## low-density a-InGaZnO4 model with ρ = 5.24 g·cm⁻³, Ga atom (bonded to 4 O; 3.76 Å from the defect) at interstitial H (charge -1; as H on metal; nearest metals In at 1.8 Å, In at 1.9 Å, Zn at 2.8 Å, Zn at 3.0 Å and Zn at 3.3 Å)
DFT-r2SCAN results
remark: not checked against measurements; a learned potential made the glass; usually not the lowest form at this charge; includes a lasting rearrangement of the glass; without the cell's charged background, about 0.2 eV higher per unit of positive charge; with the core hole its sign may differ
initial-state Ga 1s binding energy relative to the average for gallium in the defect-free film: -0.28 eV
initial-state gallium 1s core-electron binding energy minus that of the same atom without the defect: -0.18 eV